Task: estimate the r2SCAN+rVV10 result for Na2LiAuTe2 [P-6m2].
Answer: volume 25.3 Å³ per atom

Task: estimate the r2SCAN+rVV10 result for In2ScNaF6 [Fm-3m].
Answer: volume 15.4 Å³ per atom